With DFT-r2SCAN, we obtain for a Ga atom (bonded to 5 O; 3.05 Å from the defect) at an O vacancy (charge +2; the missing O was bonded to 1 In and 2 Ga; nearest metals Ga at 2.3 Å, Ga at 2.4 Å, In at 2.6 Å, Zn at 2.8 Å and Ga at 3.1 Å) in amorphous mixed oxide of indium, gallium and zinc in the atomic proportions 2:3:1 (remark: not checked against measurements; a learned potential made the glass; includes a lasting rearrangement of the glass; without the cell's charged background, about 0.2 eV higher per unit of positive charge; with the core hole its sign may differ) an initial-state Ga 1s binding-energy shift (relative to its element's mean in the defect-free film) of 0.17 eV and an initial-state Ga 1s binding-energy shift (relative to the same atom without the defect) of -0.07 eV.

With DFT-r2SCAN, we obtain for a Ga atom (bonded to 5 O; 3.95 Å from the defect) at interstitial H (charge +1; as a hydroxyl; nearest metals Ga at 2.4 Å, Ga at 2.4 Å, Ga at 2.6 Å, Zn at 2.7 Å and Zn at 3.1 Å) in amorphous Ga-Zn oxide (Ga:Zn = 5:1) (remark: not checked against measurements; a learned potential made the glass; without the cell's charged background, about 0.2 eV higher per unit of positive charge; with the core hole its sign may differ) an initial-state Ga 1s binding-energy shift (relative to its element's mean in the defect-free film) of 0.06 eV and an initial-state Ga 1s binding-energy shift (relative to the same atom without the defect) of 0.25 eV.